Compound & Symmetry & Case & Method & Remark & Result \\
\hline
α-cristobalite SiO2(101) surface with 4.9 single silanol groups/nm² & - & reaction O-AlEt2* + H2O2 → O-AlEt(OOH)* + C2H6 (co-reactant's ligand exchange; following O-H* + AlEt3 → O-AlEt2* + C2H6; the grafted Al is bonded to one O and one OH of the surface), 1.63 nm² surface cell & HSE06-D3(BJ)//r²SCAN+rVV10 with a CCSD(T) cluster correction & not checked against measurements & reaction energy (from the separated reactants to the separated products) -1.44 eV; reaction energy (from the separated reactants to the adsorbed products, before desorption) -1.29 eV \\
amorphous In-Zn oxide (In:Zn = 1:1) & - & Zn atom (bonded to 4 O; 3.18 Å from the defect) at an O vacancy (charge +2; the missing O was bonded to 4 In; nearest metals In at 2.2 Å, In at 2.3 Å, In at 2.4 Å, In at 2.8 Å and Zn at 3.2 Å) & HSE06 on r²SCAN geometries & such values missed their lab check; a learned potential made the glass & quadrupole coupling C_Q of ⁶⁷Zn 33.9 MHz \\
amorphous oxide with a metal composition of In:Ga:Zn = 1:4:1 & - & Zn atom (bonded to 4 O at 1.88 to 2.11 Å), pristine structure from quench run 8 & HSE06 on r²SCAN geometries & such values missed their lab check; a learned potential made the glass; the sign means little, as η is near 1 & quadrupole coupling C_Q of ⁶⁷Zn 20.7 MHz \\
W2C & P-31m & Pd on W's site, rich limits set by the pure elements or spontaneous vacancies, ignoring other compounds & r2SCAN meta-GGA & not checked against measurements & solution energy (W-rich, Pd from bulk Pd) 1.08 eV; solution energy (C-rich, Pd from bulk Pd) 1.04 eV \\
BP (space group F-43m) doped with 6.7×10²⁰ cm⁻³ Be occupying 1.56% of the B sublattice & - & periodic arrangement of neutral dopant atoms, cell size and shape as in the undoped r2SCAN bulk & r2SCAN meta-GGA & the same calculation in HSE06 missed its lab check & change from spin-orbit coupling in the optical effective mass (undoped host with as many holes in rigid bands) 2 % \\
prereaction complex for gas-phase formation of Nb(OH)2F3 and HF from Nb(OH)F4 and H2O by protonolysis & - & S = 0 & PBE0-D3(BJ)//ωB97X-D3(BJ) & not checked against measurements & enthalpy at 298 K relative to the separated reactants -68.2 kJ/mol \\
Mg monomer at a close-packed step on Ni(100) & - & - & transition-state theory on RPBE & the same calculation in r2SCAN+rVV10 missed its lab check on barriers & rate per path of hopping along the step's foot (25 °C) 1.8e+09 s⁻¹; rate per path of hopping along the step's foot (100 °C) 8.2e+09 s⁻¹; rate per path of hopping along the step's foot (250 °C) 4.7e+10 s⁻¹; rate per path of hopping along the step's foot (400 °C) 1.2e+11 s⁻¹ \\
the aqueous oxidation of the Ge-Ge bond of GeH3-GeH3 (a cluster model of germanium) by ClO⁻ & - & 3 further explicit waters, etchant at 1 mol/L, one-step oxidation & B3LYP-D4/C-PCM & this method missed its lab check; only the oxidant's O transfer was searched, and its Cl transfer may be much faster; ωB97M-V's barriers for Ge and SiGe are far above those from measured etch rates & Gibbs energy rise at 25 °C (between the two points that set ωB97M-V's barrier) 112.0 kJ/mol \\
(111)-oriented bixbyite Y2O3 with 1.5 oxygen atoms per nm² of its clean surface exchanged for bromine at 2 Br per O & - & reaction O(surface) + Br2(g) → 2 Br(surface) + 1/2 O2(g), surface unit cell of 1.94 nm² & r²SCAN+rVV10 & not checked against measurements & mean reaction energy (from zero up to this coverage) -2.44 eV \\
a shorted capacitor of polar (Pca21) Hf0.5Zr0.5O2 (111) between Pt(111) electrodes & - & 6 cation planes thick, ordered alloy, fcc Pt strained to fit the film, abrupt single-domain model, polarization counted from cubic fluorite, with 1/2 O removed for each outermost cation at its top interface, polarized toward the top interface & HSE06 band edges on the r²SCAN+rVV10 line-up & this method missed its lab check; an electrode reconstructed & electron barrier (interface that the polarization points away from) 2.82 eV; electron barrier (interface that the polarization points toward) 2.59 eV; hole barrier (interface that the polarization points away from) 2.93 eV; hole barrier (interface that the polarization points toward) 3.16 eV \\
amorphous Ga-Zn oxide (Ga:Zn = 5:1) & - & Zn atom (bonded to 4 O at 1.98 to 2.03 Å), defect-free, quenched sample 3 & r2SCAN meta-GGA & such values missed their lab check; a learned potential made the glass & quadrupole coupling C_Q of ⁶⁷Zn 19.6 MHz; field-gradient asymmetry η 0.23 \\
Hf0.5Zr0.5O2:(Y,H) in the polar Pca2₁ phase, 3.12% cation-site Y and 1.56% anion-site H & - & zero stress, single Zr16Hf15YO63H SQS cell, homogeneous polarization switching with polar and spacer layers interchanged & r²SCAN+rVV10 & not checked against measurements; another path to the same state is lower & switching barrier 100.2 meV per formula unit \\